Simulation summary

| Compound | Method | Remark | log₁₀[k∞(100 °C)/(cm³ molec⁻¹ s⁻¹)] | log₁₀[k∞(200 °C)/(cm³ molec⁻¹ s⁻¹)] | log₁₀[k∞(300 °C)/(cm³ molec⁻¹ s⁻¹)] | log₁₀[k∞(400 °C)/(cm³ molec⁻¹ s⁻¹)] |
|---|---|---|---|---|---|---|
| the gas-phase ligand exchange SiH2I2 + Zn(C2H5)2 → SiH2ICH2CH3 + Zn(C2H5)I | transition-state theory with Eckart tunneling on ωB97M-V//ωB97X-D3(BJ) | not checked against measurements | -25.3 | -23.4 | -22.0 | -21.1 |
| reaction of CrO2Cl2 with SiH4 to form CrO2(SiH3)Cl and HCl in the gas phase | transition-state theory with Eckart tunneling on PBE0-D3(BJ)//ωB97X-D3(BJ) | not checked against measurements; a lower saddle may exist | -33.5 | -29.1 | -26.3 | -24.2 |